DFT results

ordered Zr0.5Ti0.5Si (Pmn21), (100) surface plane, film 5.5 angstroms in thickness / r2SCAN / work function: 3.9 eV
ordered Sn1.5Ge1.5N4 (R-3m), substitutional Al on the Ge site (4-fold site), on 1 of 6 sublattice sites / LDA (remark: doubtful) / calculated width of the largest electronic gap close to E_F: 0.745 eV
TbAl4 (Imma), neutral Al vacancy (6-fold site), 30-atom cell / PBEsol (remark: doubtful) / DOS within ~0.4 eV of E_F: 1.374 states/eV per atom / spin polarization around the Fermi energy: -76.34 %
KAgBr2 (P-3m1) / r2SCAN / hole conductivity effective mass (directional harmonic mean): 1.166 m_0
CsCl-type IrAl, (110) surface plane, film 8.5 angstroms in thickness / PBEsol / surface formation energy: 2.2 J m⁻²
Mo4S5SeTe2 (P3m1), neutral antisite Se on the S sublattice (site 5 of 5), supercell of 36 atoms / PBE+D3(BJ) / mean outward relaxation of the nearest neighbours around the defect: 0.040 angstrom / largest host-atom relaxation distance: 0.045 angstrom
Sb4S3SeTe2 (Pm), sheet, 2 layers / LDA (remark: doubtful) / electron affinity χ: 4.7 eV
Nb2Mo3 (C2/m), (100) surface, 19.4 Å film / LDA / work function: 4.3 eV
FeCo2 (I4/mmm), (001) surface plane, film 5.3 angstroms in thickness / LDA / DOS within ~0.2 eV of E_F: 1.479 states/eV per atom / spin polarization around the Fermi energy: -55.95 % / maximum spin magnetic moment on a single atom: 2.271 Bohr magnetons
In3GaSe3S (P3m1), substitutional Sn on the In site (next to 1 In and 3 S), 8.33% Sn-doped, at a (0001) biaxial strain of -2% (ordered structure's axes) / HSE06 / calculated width of the largest electronic gap close to E_F: 1.081 eV / calculated energy separation between the highest filled and lowest empty states: 0.000 eV
tetragonal scheelite BiVO4 / PBEsol / lattice parameter a: 5.108 angstrom / length of lattice vector c: 11.57 angstrom / mass density: 7.129 g cm⁻³ / average nearest-neighbor distance: 1.842 angstrom / closest atom–atom distance: 1.727 angstrom; vs lab value: a = 5.147, c = 11.722 Å (tetragonal scheelite type); BiVO4 (pucherite, Pbcn): density = 6.63 g/cm³ (calculated from unit cell, X-ray)
sinoite (Si2N2O), (010) surface plane, film 5.5 angstroms in thickness / LDA / electron affinity χ: 4.2 eV
ordered In0.5Sc0.5N (P3m1) / PBEsol / volume: 15 Å3/atom
TiMoS4 (P-6m2), neutral S vacancy (next to 3 Mo), supercell of 24 atoms / r2SCAN+rVV10 / DOS within ~0.4 eV of E_F: 0.287 states/eV per atom
cubic double perovskite Ba2NaOsO6, substitutional Rb on the Ba site, on 1 of 8 sublattice sites / r2SCAN / maximum spin magnetic moment on a single atom: 0.325 Bohr magnetons
PbCdBr4 (P2/m) / rev-vdW-DF2 / formation energy per atom: -1.1 eV atom⁻¹
Ni6CuInAu4 (Pmm2) / PET-OMat-S (machine-learned potential) (remark: doubtful: the cell and its end members may not have kept one structure) / mixing energy relative to Ni6CuIn5 and Ni6CuAu5 in the Pmm2 structure: -32.97 meV/atom
In3Ga3Al2N8 (Cm), substitutional Hg on the Al site (site 1 of 2), on 1 of 4 sublattice sites / PBE / maximum spin magnetic moment on a single atom: 0.192 Bohr magnetons
LiAlS2 (R3m) / PBE / calculated minimum direct band gap: 1.506 eV
Mo3CrN4 (P-6m2), (11-20) surface plane, film 4.2 angstroms in thickness / r2SCAN (remark: doubtful: it includes the strain energy of another functional's geometry) / surface formation energy: 2.5 J m⁻²
CoCuAl2 (P4/mmm), (110) surface plane, film 10.1 angstroms in thickness / r2SCAN (remark: doubtful) / spin polarization around the Fermi energy: -12.74 %
rutile-type CoF2, (100) surface plane, film 4.6 angstroms in thickness / PBEsol / ionization potential (IP): 5.6 eV
ZrNCl, neutral N vacancy in a sheet, 24-atom cell, from the pure elements / AM05 (remark: doubtful: it includes the strain energy of another functional's geometry) / formation energy: 3.5 eV
ordered InP0.5As0.5 (Pmn21) / PBE0 / calculated band gap E_g: 1.4 eV
Zr3CN2 (P-3m1), neutral Zr vacancy (site 3 of 3), 36-atom cell, μ_i = μ_i(pure element) / LDA (remark: doubtful: it includes the strain energy of another functional's geometry) / formation energy: 4.4 eV
K2Ag2SiGeO6 (C2) / SevenNet-l3i5 (machine-learned potential) / frequency of the highest optical mode at Γ in the computed cell: 959.3 cm^-1
TiNb2MoN4 (P-6m2), (11-20) surface, 7.3 Å film / PBE / DOS within ~0.2 eV of E_F: 0.697 states/eV per atom
FeMnSSe (R3m), (11-20) surface plane, film 3.5 angstroms in thickness / HSE06 / net spin moment: 1.2 μB/atom
MnP-type PtSi, (100) surface plane, film 16.8 angstroms in thickness / LDA (remark: doubtful: it includes the strain energy of another functional's geometry) / surface formation energy: 1.9 J m⁻²
La2NiPd3Zn3Ge3 (P3m1) / PET-OMat-S (machine-learned potential) / volume: 18 Å3/atom
Pb3Si2C3 (P3m1) / LDA / formation energy per atom: 0.5 eV atom⁻¹
zincblende AlAs / HSE06@PBE / calculated band gap E_g: 2.1 eV; vs lab value: band gap = 2.2 eV (0 K)